## Zn$_3$Be$_{12}$Cu$_8$Zr$_2$Sc$_4$ (C2/m)
r2SCAN results
magnetization M: 0.00 μB/atom

## LiCu2MgAlTe4 (Pnma)
r2SCAN results
magnetization M: 0.00 μB/atom

## cerium lutetium oxide Ce$_2$Lu$_2$O$_7$ (Fd$\bar{3}$m)
r2SCAN results
magnetization M: 0.00 μB/atom

## scandium titanium tungsten nitride Sc$_2$Ti$_6$WN$_9$ (P1)
r2SCAN results
magnetization M: 0.00 μB/atom

## Rb5YBi4Te2Se8 (R-3m)
r2SCAN+rVV10 results
magnetization M: 0.00 μB/atom

## CsOsO4 (Pbcn)
r2SCAN+rVV10 results
magnetization M: 0.00 μB/atom

## Mn4NiSb2 (I4/mcm)
r2SCAN results
magnetization M: 2.29 μB/atom

## intermetallic Cs$_3$Pt (P6$_3$/mcm)
r2SCAN+D3 results
magnetization M: 0.00 μB/atom

## intermetallic La$_2$Pd$_{12}$Au$_5$ (R$\bar{3}$m)
r2SCAN results
magnetization M: 0.00 μB/atom

## YLaI$_4$Br$_2$ (C2)
HSE06 results
magnetization M: 0.00 μB/atom

## barium silver thorium telluride Ba$_2$Ag$_2$ThTe$_5$ (C2/m)
r2SCAN+rVV10 results
magnetization M: 0.00 μB/atom

## barium bismuth arsenide Ba$_3$BiAs (P2$_1$/c)
r2SCAN+rVV10 results
magnetization M: 0.00 μB/atom

## intermetallic CoNi$_3$Al$_4$ (Im$\bar{3}$m)
r2SCAN results
magnetization M: 0.19 μB/atom

## V$_4$C$_3$S$_2$ (P$\bar{3}$m1)
r2SCAN results
magnetization M: 0.00 μB/atom

## sodium chromium oxide Na$_2$Cr$_2$O$_7$ (P$\bar{1}$)
r2SCAN results
magnetization M: 0.00 μB/atom

## RbK2Y3Pt12 (P-3m1)
r2SCAN results
magnetization M: 0.00 μB/atom

## calcium titanium nitride Ca$_4$TiN$_4$ (P$\bar{1}$)
r2SCAN results
magnetization M: 0.00 μB/atom

## Sc$_2$ON (I4$_1$/amd)
PBEsol results
magnetization M: 0.00 μB/atom

## Rb4AsBr3 (P21)
r2SCAN+rVV10 results
magnetization M: 0.00 μB/atom

## intermetallic TaCoIr$_2$ (P4/mmm)
r2SCAN results
magnetization M: 0.00 μB/atom

## InZn$_7$Mg$_2$SbTeO$_{16}$ (C222$_1$)
r2SCAN results
magnetization M: 0.00 μB/atom

## potassium hafnium tantalum nitride KHf$_2$TaN$_4$ (P6$_3$mc)
r2SCAN results
magnetization M: 0.00 μB/atom

## platinum silicide PtSi$_2$ (P2$_1$/c)
r2SCAN results
magnetization M: 0.00 μB/atom

## HoScRe3Os (P63mc)
r2SCAN results
remark: 4f moments left out
magnetization M: 0.00 μB/atom

## strontium hafnium oxide Sr$_3$Hf$_2$O$_7$ (Cmc2$_1$)
r2SCAN results
magnetization M: 0.00 μB/atom

## Hf$_5$Sc$_{17}$CsSe$_{24}$S$_{12}$ (P1)
r2SCAN+rVV10 results
magnetization M: 0.00 μB/atom

## copper nickel scandium sulfide CuNiSc$_4$S$_8$ (F$\bar{4}$3m)
r2SCAN results
remark: the magnetic order is undecided
magnetization M: 0.11 μB/atom

## PtIrO4 (Cmmm)
r2SCAN results
remark: the magnetic order is undecided
magnetization M: 0.00 μB/atom

## RbCuMo2O8 (P-3)
r2SCAN results
remark: the magnetic order is undecided
magnetization M: 0.17 μB/atom

## CsCl-type ZnPd
r2SCAN results
magnetization M: 0.00 μB/atom

## tantalum niobium mercury nitride Ta$_6$Nb$_3$Hg$_3$N$_4$ (P$\bar{3}$1m)
PBEsol results
magnetization M: 0.00 μB/atom

## intermetallic ScAu$_3$Zn$_2$ (P$\bar{3}$m1)
r2SCAN results
magnetization M: 0.00 μB/atom